Simulation summary

Crystal	Case	Method	Nearest surface Ru distance from adsorbate F [angstrom]
F adatom on Ru(0001) precovered with 5.9 I atoms per nm²	1.02 nm² surface supercell	rev-vdW-DF2	1.96